LDA gives r-TiO₂ (rutile phase) ((001) film at +0.5% biaxial strain, space group P42/mnm, the ideal rutile cell's axes a ≤ b) (remark: not checked against measurements) a lattice constant a of 4.574 Å, a lattice constant b of 4.574 Å, a lattice constant c of 2.910 Å and a volume per formula unit of 30.44 Å³. ωB97X-D3(BJ) predicts that gaseous GaI2⁺ (singlet, cation of: gallium diiodide) has a Ga-I distance (center to ligand) of 2.346 Å and a I-Ga-I angle of 180 degrees. DD-PBE0 gives hydrogen interstitial (H_i) in a-In-Ga-Zn-O with In:Ga:Zn = 5:1:6 (162-atom sample no. 1) (remark: a learned potential made the glass; not checked against measurements) a transition level below conduction band (+1/-1, between each charge's most stable site, counting only the hydride at -1) of -0.83 eV and a transition level below conduction band (+1/-1, between each charge's most stable site) of -0.58 eV. scalar-relativistic ωB97M-V predicts that a neutral Mn atom interacting with a neutral Ag atom in vacuum (lowest electronic state found, relative to the separate atoms) (remark: not checked against measurements) has an interaction energy (1.2 Å apart) of 55.77 eV, an interaction energy (1.3 Å apart) of 37.16 eV, an interaction energy (1.4 Å apart) of 24.77 eV, an interaction energy (1.5 Å apart) of 16.52 eV, an interaction energy (1.6 Å apart) of 10.61 eV and an interaction energy (1.8 Å apart) of 4.128 eV. LAK predicts that RhSn2 (Cmce) (r2SCAN structure, axes b < c < a) has a mean Fermi velocity of 6.96 ×10⁵ m/s. r2SCAN+rVV10 predicts that polar orthorhombic Hf₀.₅Zr₀.₅O₂ (space group 29) with cation-site Y at 6.25% and compensating O vacancies on 1.56% of the O sublattice ((111) film at -1% biaxial strain, one quasi-random Hf15Zr15Y2O63 cell) has a mean Born effective charge of Y of 3.98 e, a mean Born effective charge of Hf of 5.21 e, a mean Born effective charge of Zr of 5.29 e and a mean Born effective charge of O of -2.63 e. RPBE on rescaled rev-vdW-DF2 geometries predicts that a single P_Si defect in the first atomic layer of Ni/Si-terminated NiSi(010) (axes b < a < c) (remark: the same calculation in rev-vdW-DF2 missed its lab check on pure metals; run without spin, though it may be magnetic) has a substitution energy (P taken from gaseous PH3 minus 3/2 H2, Si returned to solid Si) of -0.31 eV and a segregation energy (from the like site 5.0 Å deep, negative if this site is favored) of -0.61 eV. LAK on r2SCAN geometries predicts that Ge:Al (Fd-3m, [Al] = 6.8×10²⁰ cm⁻³, 1.56% of Ge sites) (periodic array of neutral dopants, at the undoped r2SCAN lattice, no spin-orbit coupling, conduction band edge taken at L) (remark: not checked against measurements) has a number of free holes per dopant of 1. ωB97X-D3(BJ) gives the gas-phase abstraction Ru(Me-amd)2(CO)2 + H → Ru(CH3NC(CH3)NCH2)(Me-amd)(CO)2 + H2 (Me-amd: N,N'-dimethylacetamidinate) a Hirshfeld charge on the Ru in the first product of 0.42 e, a H-H distance (new bond in the second product) of 0.76 Å and a H-H Mayer bond order (new bond in the second product) of 1.00. CCSD(T)//ωB97X-D3(BJ) gives the gas-phase dissociative ionization e⁻ + SnHCl2 → SnCl2 + H⁺ + 2 e⁻ (remark: not checked against measurements) a thermochemical threshold energy at 0 K of 14.60 eV. PBE0-D3(BJ)//ωB97X-D3(BJ) predicts that the gas-phase ion-pair formation e⁻ + ZnMe(OtBu) → ZnMe⁻ + OtBu⁺ (rearranged) + e⁻ (remark: not checked against measurements) has a thermochemical threshold energy at 0 K of 8.80 eV. transition-state theory on rev-vdW-DF2//r2SCAN+rVV10 gives the reaction C6H5FN* + H* → FC6H4NH2 at a full inhibitor layer of FC6H4NH2 (bound by FC6H4NH2 + OH* → C6H5NF* + H2O; 3.6 per nm²) on amorphous Al₂O₃ film surface with an areal OH density of 7.2/nm² (1.11 nm² cell) (remark: r2SCAN+rVV10 missed its lab check on layers' densities and losses; one patch of a glass that a learned potential made; the loss may only thin the layer; the slab has a lower form) a log10 of the net rate per site in s⁻¹, ignoring competing reactions (150 °C) of 4.2, a log10 of the net rate per site in s⁻¹, ignoring competing reactions (250 °C) of 6.0, a log10 of the net rate per site in s⁻¹, ignoring competing reactions (350 °C) of 7.1 and a log10 of the net rate per site in s⁻¹, ignoring competing reactions (450 °C) of 7.9. transition-state theory on HSE06-D3(BJ)//r2SCAN+rVV10 predicts that the reaction SiH4 → SiH3* + H* (opening one of the surface's Si-Si bonds) on H–Si(110) (every top-layer Si singly H-terminated) (1.25 nm² cell, gas at 10 Pa) (remark: r2SCAN+rVV10 missed its lab check on sticking probabilities; the product can fall back, so it assumes a further step that takes 1 s; with estimated vibrations) has a log10 of the net rate per site in s⁻¹, ignoring competing reactions (150 °C) of -26.1, a log10 of the net rate per site in s⁻¹, ignoring competing reactions (250 °C) of -20.7, a log10 of the net rate per site in s⁻¹, ignoring competing reactions (350 °C) of -17.8 and a log10 of the net rate per site in s⁻¹, ignoring competing reactions (450 °C) of -16.9. scalar-relativistic MP2 gives an isolated pair of neutral Al and K atoms (lowest electronic state found, relative to the separate atoms) (remark: not checked against measurements) an interaction energy (0.125 Å apart) of 12269.4 eV, an interaction energy (0.15 Å apart) of 8949.5 eV, an interaction energy (0.2 Å apart) of 5162.5 eV, an interaction energy (0.25 Å apart) of 3243.1 eV, an interaction energy (0.3 Å apart) of 2197.7 eV and an interaction energy (0.35 Å apart) of 1588.6 eV. PBEsol predicts that polar o-Hf₀.₅Zr₀.₅O₂ co-doped on the cation sublattice with Ga (9.38%) and V (9.38%) (stress-free, one quasi-random Hf13Zr13Ga3V3O64 cell) (remark: not checked against measurements) has a mean optical permittivity of 5.62. rev-vdW-DF2 gives an ordered monolayer of the phosphonic acid C12H27O3P (R-PO(OH)2 → RPO3H* + ½ H2, R = dodecyl) on unmodified tungsten (110) (4.72 molecules per nm², 1 per cell) (remark: this kind of calculation missed its lab check; such tilts were far too large) a tilt of the tails from the surface normal of 34 degrees. PBE0-D3(BJ)//ωB97X-D3(BJ) predicts that gas-phase negative ion formation via e⁻ + TaCl₂Br₂ → TaClBr₂ + Cl⁻ (remark: not checked against measurements; a ground state's spin is unsure) has a thermochemical threshold energy at 0 K of 0.94 eV. LAK on r2SCAN geometries gives an In atom (bonded to 5 O; 3.18 Å from the defect) at interstitial H (charge +1; as a hydroxyl; nearest metals In at 2.6 Å, In at 2.8 Å, In at 2.9 Å, In at 3.2 Å and In at 3.3 Å) in In₂O₃ in the amorphous state (remark: such values missed their lab check, which had only other elements; a learned potential made the glass; the sign means little, as η is near 1) a quadrupole coupling C_Q of ¹¹⁵In of -168 MHz. r2SCAN-D4//ωB97X-D3(BJ) gives the F-loss channel forming TiOF⁻ in DEA to gaseous TiOF₂ (remark: not checked against measurements; a ground state's spin is unsure) a thermochemical threshold energy at 0 K of 4.99 eV. rev-vdW-DF2//r2SCAN+rVV10 gives the reaction Zr(PMe3)* + 4 F* → Zr vacancy + ZrF4(PMe3)(g) at a top Zr atom (originally bonded to 6 F) on β-ZrF4(-111) (1.80 nm² cell) (remark: not checked against measurements; a state may be metastable) a desorption energy of the etch product of 2.27 eV. PBE0-D3(BJ) gives the gas-phase reaction Zn(acac)2(NH2Me) → Zn(acac)2 + MeNH2 (acac: acetylacetonato) (remark: not checked against measurements) a bond dissociation enthalpy at 298 K of 43.1 kJ/mol and a reaction entropy at 298 K and 1 bar of 137 J/(mol K). transition-state theory on optB88-vdW//r2SCAN+rVV10 gives the reaction Ru(chd)(CO)3 → RuC9H8O3* (in which its Ru-C bond parts; Ru(chd)(CO)3 = tricarbonyl(1,3-cyclohexadiene)ruthenium) on bare Pt(111) (1.07 nm² cell, gas at 10 Pa) (remark: r2SCAN+rVV10 missed its lab check on sticking probabilities; its electronic state is in doubt; the adsorbed molecule has a nearly broken bond; the saddle may be that of another motion; with estimated vibrations) a log10 of the net rate per site in s⁻¹, ignoring competing reactions (150 °C) of -9.0, a log10 of the net rate per site in s⁻¹, ignoring competing reactions (250 °C) of -4.7, a log10 of the net rate per site in s⁻¹, ignoring competing reactions (350 °C) of -1.9 and a log10 of the net rate per site in s⁻¹, ignoring competing reactions (450 °C) of -0.7. r2SCAN+rVV10 gives 1T-SnS₂ monolayer, free-standing, with adjacent upper-face and lower-face S vacancies at minimum separation and one Cu atom (where it lands) a Bader charge of Cu of 0.40 e, a Hirshfeld moment of Cu of 0.20 μB, a net spin moment of 1 μB, a shortest Cu-S distance of 2.13 Å and a shortest Cu-Sn distance of 2.52 Å. LAK ΔSCF on r2SCAN geometries predicts that an O atom (neighbours Ga at 1.85 Å (which has 4 O), Zn at 1.99 Å (4 O), Zn at 2.06 Å (4 O), Zn at 2.40 Å (4 O); 2.82 Å from the defect) at an O vacancy (charge 0; the missing O was bonded to 2 Ga and 1 Zn; nearest metals Ga at 1.4 Å, Ga at 1.6 Å, Zn at 1.7 Å, Ga at 3.1 Å and Ga at 3.5 Å) in amorphous In-Ga-Zn oxide (In:Ga:Zn = 1:1:4) (remark: not checked against measurements; a learned potential made the glass) has a core-level O 1s binding-energy shift (relative to its element's mean in the defect-free film) of 0.03 eV.